First-principles data

Compound	Space group	Functional	Formation energy per atom [eV per atom]
La2RhGa8	P4/mmm	r2SCAN	-0.55
ZnAs2F8	C2/c	r2SCAN+rVV10	-2.29
Y2MnIr3P4	P-4m2	r2SCAN	-1.07
GdPtGe2	Immm	r2SCAN	-0.92
SOBr2	Pca21	r2SCAN+rVV10	-0.44
Nb2RhPt	P4/mmm	r2SCAN	-0.61
K4CdAsP	R3m	r2SCAN+rVV10	-0.49
SrCa2Ag4	Immm	r2SCAN	-0.29